Simulation summary

## La2CdSiO6 (P4/mmm), on the lattice of La2CoSiO6
DFT-PBEsol results
mean nearest-neighbor separation: 1.958 Å
mean distance between the cadmium site and the 4 closest atoms: 1.871 Å

## monoclinic Be4HfTi3Si4 (P2/m, No. 10), +3% shear strain between [010] and [001]
DFT-PBEsol results
mean nearest-neighbor separation: 2.286 Å
shortest Si nearest-neighbour distance: 2.096 Å
largest Si–ligand distance in the first coordination shell: 2.138 Å